Calculated properties

| formula | system | functional | remark | log10 of the ratio of the uptake rate on Ru(0001) to that on SiOCH at 150 °C |
|---|---|---|---|---|
| bare Ru(0001) versus methylated amorphous SiO₂ (a model of SiOCH), with 2.8 Si-CH₃ and 1.4 OH per nm² | initial uptake of tricarbonyl(trimethylenemethane)ruthenium after the inhibitor trimethylamine (100 Pa; a layer with a one-molecule gap in each cell wherever it stays), precursor gas at 10 Pa | transition-state theory on rev-vdW-DF2//r²SCAN+rVV10 (no better than guessing on published processes) | this method missed its lab check on sticking probabilities; first steps on ideal surfaces, not a film's selectivity; one patch of a glass that a learned potential made; the slab may have a lower form; this approach missed its lab check on selectivity; uptake on Ru(0001) is rough; uptake on SiOCH may be too low | 9.0 |